When the ligand transfer F* + NbCl5 → Cl* + NbFCl4, which hands Cl to a top Si atom (originally bonded to 3 O and 1 F) on α-cristobalite SiO2(101) with 4.9 F per nm² (1.63 nm² cell) is calculated with transition-state theory on ωB97M-V//r2SCAN+rVV10 (remark: r2SCAN+rVV10 missed its lab check on barriers; a higher saddle may lie on the way), the log10 r (r in s⁻¹ per free site) from the gas phase at 1 Torr, 150 °C is -7.5, the log10 r (r in s⁻¹ per free site) from the gas phase at 1 Torr, 250 °C is -6.1, the log10 r (r in s⁻¹ per free site) from the gas phase at 1 Torr, 350 °C is -5.2, the log10 of the first-order rate constant in s⁻¹ for reaction of the adsorbed reactant at 150 °C is -0.4, the log10 of the first-order rate constant in s⁻¹ for reaction of the adsorbed reactant at 250 °C is 1.9 and the log10 of the first-order rate constant in s⁻¹ for reaction of the adsorbed reactant at 350 °C is 3.5.
When the reaction SiH3CH3(g) → SiH2CH3* + H* (dissociative adsorption; SiH2CH3 goes to the Ge atom and H to the Si atom) at the two atoms of one dimer (bare Si and bare Ge) on H/Si(001)-(2×1), H-covered everywhere but the reaction site (2.36 nm² cell) is calculated with transition-state theory on ωB97M-V//r2SCAN+rVV10 (remark: r2SCAN+rVV10 missed its lab check on barriers), the log10 r (r in s⁻¹ per free site), from the gas phase at 1 Torr and 400 °C is 2.3, the log10 r (r in s⁻¹ per free site), from the gas phase at 1 Torr and 600 °C is 2.2, the log10 r (r in s⁻¹ per free site), from the gas phase at 1 Torr and 800 °C is 2.2, the log10 r (r in s⁻¹ per free site), from the gas phase at 1 Torr and 1000 °C is 2.2, the log₁₀ of the first-order rate constant for reaction from the adsorbed state, in s⁻¹, at 400 °C is 8.6 and the log₁₀ of the first-order rate constant for reaction from the adsorbed state, in s⁻¹, at 600 °C is 9.3.
We ran transition-state theory on ωB97M-V//r2SCAN+rVV10 on the ligand transfer F* + SiCl4 → Cl* + SiFCl3, which hands Cl to a top Si atom (originally bonded to 3 N and 1 F) on β-Si3N4(0001) with F and NH coverages of 6.0 and 6.0 nm⁻², respectively (1.50 nm² cell) (remark: r2SCAN+rVV10 missed its lab check on barriers) and found that its log10 r (r in s⁻¹ per free site) from the gas phase at 1 Torr, 150 °C is -23.2, its log10 r (r in s⁻¹ per free site) from the gas phase at 1 Torr, 250 °C is -18.6, its log10 r (r in s⁻¹ per free site) from the gas phase at 1 Torr, 350 °C is -15.4, its log10 of the first-order rate constant in s⁻¹ for reaction of the adsorbed reactant at 150 °C is -16.6, its log10 of the first-order rate constant in s⁻¹ for reaction of the adsorbed reactant at 250 °C is -11.2 and its log10 of the first-order rate constant in s⁻¹ for reaction of the adsorbed reactant at 350 °C is -7.6.
When the etch step F2(g) → F (on a further Si and a further Si) + F (on the site's neighbour Si), with the surface's Si-Si parted (the first reaction of F2 near the Si-Si dimer bond of (*O)2(*SiF)SiF; O inserted in two of its back bonds) on fluorine-passivated Si(100)-2×1 surface with one fluorine atom on each dimer atom (1.18 nm² cell) is calculated with transition-state theory on rev-vdW-DF2//r2SCAN+rVV10 (remark: r2SCAN+rVV10 missed its lab check on barriers; another bond may react more easily), the log₁₀ of the barrier-crossing rate (s⁻¹ per free site) from the gas phase at 25 °C and 1 Torr is 4.3, the log₁₀ of the barrier-crossing rate (s⁻¹ per free site) from the gas phase at 250 °C and 1 Torr is 3.9 and the log₁₀ of the barrier-crossing rate (s⁻¹ per free site) from the gas phase at 600 °C and 1 Torr is 3.9.
When the etch step CH2F2(g) → CH2F (on 1 O and 1 Ti) + F (on 1 Ti) (CH2F2 breaking its C-F bond) on clean anatase TiO2(101) surface (1.16 nm² cell) is calculated with transition-state theory on RPBE//r2SCAN+rVV10 (remark: not checked against measurements), the log₁₀ of the barrier-crossing rate (s⁻¹ per free site) from the gas phase at 25 °C and 1 Torr is -25.1, the log₁₀ of the barrier-crossing rate (s⁻¹ per free site) from the gas phase at 250 °C and 1 Torr is -13.7 and the log₁₀ of the barrier-crossing rate (s⁻¹ per free site) from the gas phase at 600 °C and 1 Torr is -7.4.
When the reaction SiH4(g) + Cl* → H* + SiH3Cl(g) (exchange with a surface group; the two bonds swap partners) at a surface Si atom on Cl-terminated Si(001)-(2×1) with one subsurface P atom directly below the reaction site (2.36 nm² cell) is calculated with transition-state theory on RPBE//r2SCAN+rVV10 (remark: not checked against measurements), the log10 r (r in s⁻¹ per free site), from the gas phase at 1 Torr and 400 °C is -12.5, the log10 r (r in s⁻¹ per free site), from the gas phase at 1 Torr and 600 °C is -8.9, the log10 r (r in s⁻¹ per free site), from the gas phase at 1 Torr and 800 °C is -6.6 and the log10 r (r in s⁻¹ per free site), from the gas phase at 1 Torr and 1000 °C is -5.0.
We ran transition-state theory on rev-vdW-DF2//r2SCAN+rVV10 on the reaction AsH3(g) → AsH2* + H* (dissociative adsorption) at the two atoms of one dimer (bare Si and bare Si) on clean Si(001)-2×1 having a lone carbon atom in the subsurface position just under the site (2.36 nm² cell) (remark: r2SCAN+rVV10 missed its lab check on barriers) and found that its log10 r (r in s⁻¹ per free site), from the gas phase at 1 Torr and 400 °C is 3.7, its log10 r (r in s⁻¹ per free site), from the gas phase at 1 Torr and 600 °C is 3.5, its log10 r (r in s⁻¹ per free site), from the gas phase at 1 Torr and 800 °C is 3.4, its log10 r (r in s⁻¹ per free site), from the gas phase at 1 Torr and 1000 °C is 3.3, its log₁₀ of the first-order rate constant for reaction from the adsorbed state, in s⁻¹, at 400 °C is 9.5 and its log₁₀ of the first-order rate constant for reaction from the adsorbed state, in s⁻¹, at 600 °C is 10.2.
We ran transition-state theory on r2SCAN+rVV10 on the reaction CBr4(g) → CBr3* + Br* (dissociative adsorption; CBr3 goes to the As atom and Br to the Ga atom) at two bonded surface atoms (bare Ga and bare As) on (2×2) reconstruction of clean GaAs(111)A (1.66 nm² cell) (remark: this method missed its lab check on barriers) and found that its log10 r (r in s⁻¹ per free site), from the gas phase at 1 Torr and 400 °C is 3.8, its log10 r (r in s⁻¹ per free site), from the gas phase at 1 Torr and 550 °C is 3.5, its log10 r (r in s⁻¹ per free site), from the gas phase at 1 Torr and 700 °C is 3.3, its log₁₀ of the first-order rate constant for reaction from the adsorbed state, in s⁻¹, at 400 °C is 11.2, its log₁₀ of the first-order rate constant for reaction from the adsorbed state, in s⁻¹, at 550 °C is 11.5 and its log₁₀ of the first-order rate constant for reaction from the adsorbed state, in s⁻¹, at 700 °C is 11.7.
We ran transition-state theory on rev-vdW-DF2//r2SCAN+rVV10 on the reaction Ga(CH3)3(g) + H* → Ga(CH3)2* + CH4(g) (exchange with a surface group; the molecule's C atom bonds to the surface group's H atom, and the rest of the molecule stays on the surface) at a surface N adatom on GaN(0001) 2×2 (N adatoms, H-covered) (1.05 nm² cell) (remark: not checked against measurements; a lower path may exist) and found that its log10 r (r in s⁻¹ per free site), from the gas phase at 1 Torr and 700 °C is -2.6, its log10 r (r in s⁻¹ per free site), from the gas phase at 1 Torr and 900 °C is -1.9 and its log10 r (r in s⁻¹ per free site), from the gas phase at 1 Torr and 1100 °C is -1.5.
When the reaction O-HfCl3* + H2O → O-HfCl2(OH)* + HCl (co-reactant's ligand exchange; following O-H* + HfCl4 → O-HfCl3* + HCl; the grafted Hf is bonded to one O and one OH of the surface) on amorphous HfO2 with 6.7 OH/nm² (1.19 nm² cell) is calculated with transition-state theory on HSE06-D3(BJ)//r2SCAN+rVV10 (remark: r2SCAN+rVV10 missed its lab check on barriers; one patch of a glass that a learned potential made; the barrier may be largely the molecule's release from another site; the products lie above the transition state), the log10 r (r in s⁻¹ per free site), from the gas phase at 1 Torr and 200 °C is 1.0, the log10 r (r in s⁻¹ per free site), from the gas phase at 1 Torr and 300 °C is 1.2, the log10 r (r in s⁻¹ per free site), from the gas phase at 1 Torr and 400 °C is 1.4, the log₁₀ of the first-order rate constant for reaction from the adsorbed state, in s⁻¹, at 100 °C is 0.7, the log₁₀ of the first-order rate constant for reaction from the adsorbed state, in s⁻¹, at 200 °C is 3.2 and the log₁₀ of the first-order rate constant for reaction from the adsorbed state, in s⁻¹, at 300 °C is 4.8.
We ran transition-state theory on HSE06-D3(BJ)//r2SCAN+rVV10 on the reaction AsH3(g) → AsH2* + H* (dissociative adsorption) at the two atoms of one dimer (bare Ge and bare Ge) on clean Ge(001)-2×1, strained by +1.5% in its plane (2.64 nm² cell) (remark: r2SCAN+rVV10 missed its lab check on barriers) and found that its log10 r (r in s⁻¹ per free site), from the gas phase at 1 Torr and 300 °C is 3.8, its log10 r (r in s⁻¹ per free site), from the gas phase at 1 Torr and 400 °C is 3.6, its log10 r (r in s⁻¹ per free site), from the gas phase at 1 Torr and 500 °C is 3.4, its log₁₀ of the first-order rate constant for reaction from the adsorbed state, in s⁻¹, at 300 °C is 6.4, its log₁₀ of the first-order rate constant for reaction from the adsorbed state, in s⁻¹, at 400 °C is 7.3 and its log₁₀ of the first-order rate constant for reaction from the adsorbed state, in s⁻¹, at 500 °C is 8.0.
We ran transition-state theory on RPBE//r2SCAN+rVV10 on the reaction SiH4(g) → SiH3* + H* (dissociative adsorption; SiH3 goes to the Sn atom and H to the Ge atom) at neighbouring atoms of two dimers in one row (bare Ge and bare Sn) on clean Ge(001)-2x1 (2.56 nm² cell) (remark: r2SCAN+rVV10 missed its lab check on barriers) and found that its log10 r (r in s⁻¹ per free site), from the gas phase at 1 Torr and 300 °C is -4.7, its log10 r (r in s⁻¹ per free site), from the gas phase at 1 Torr and 400 °C is -3.6 and its log10 r (r in s⁻¹ per free site), from the gas phase at 1 Torr and 500 °C is -2.7.
We ran transition-state theory on r2SCAN+rVV10 on the ligand transfer F* + SiCl2(CH3)2 → Cl* + SiFCl(CH3)2, which hands Cl to a top Zr atom (originally bonded to 6 F) on beta-ZrF4 (100) (1.54 nm² cell) (remark: this method missed its lab check on barriers) and found that its log10 r (r in s⁻¹ per free site) from the gas phase at 1 Torr, 150 °C is -3.0, its log10 r (r in s⁻¹ per free site) from the gas phase at 1 Torr, 250 °C is -2.5, its log10 r (r in s⁻¹ per free site) from the gas phase at 1 Torr, 350 °C is -2.1, its log10 of the first-order rate constant in s⁻¹ for reaction of the adsorbed reactant at 150 °C is -0.4, its log10 of the first-order rate constant in s⁻¹ for reaction of the adsorbed reactant at 250 °C is 2.0 and its log10 of the first-order rate constant in s⁻¹ for reaction of the adsorbed reactant at 350 °C is 3.6.
We ran transition-state theory on r2SCAN+rVV10 on the reaction O-H* + B2H6 → O-B2H5* + H2 (first ligand exchange) on hydroxylated α-Al2O3(0001), with 15.3 bridging OH per nm² (1.37 nm² cell) (remark: this method missed its lab check on barriers; a lower path may exist; other bonds change too) and found that its log10 r (r in s⁻¹ per free site), from the gas phase at 1 Torr and 100 °C is -16.1, its log10 r (r in s⁻¹ per free site), from the gas phase at 1 Torr and 200 °C is -12.3, its log10 r (r in s⁻¹ per free site), from the gas phase at 1 Torr and 300 °C is -9.8 and its log10 r (r in s⁻¹ per free site), from the gas phase at 1 Torr and 400 °C is -8.0.